DFT results

PBEsol run on hexagonal diamond elemental silicon, -1% isotropic strain within the (112̄0) plane (remark: doubtful: the gap is so narrow that the bands may be crossed or inverted) finished: calculated minimum direct energy gap = 0.843 eV; vs observed: unstrained Si (phase not stated): smallest direct gap = 3.4 eV (4.2 K, at Γ point)